Formula  Space group  System  Functional  Result
PdPt3  P4/mmm  -  PET-OMat-S (machine-learned potential)  atomic volume 15.5 A^3/atom
hexagonal zinc tin nitride  P-6m2  +2% [1-100] uniaxial strain, lateral dimensions fixed  PBEsol  theoretical electronic band gap 0.00 eV
rhombohedral ordered RuGe0.75Sn0.25  R3  +2.4% biaxial strain in (0001), no Poisson relaxation  MACE-MPA-0 (machine-learned potential)  elastic strain energy 19.02 meV per atom; average in-plane normal stress (+ tensile, − compressive) 7.596 GPa
monoclinic SnGe3Se2S2  Pm  (001)-plane biaxial strain: +3%  PBEsol  m_e* 0.28 m₀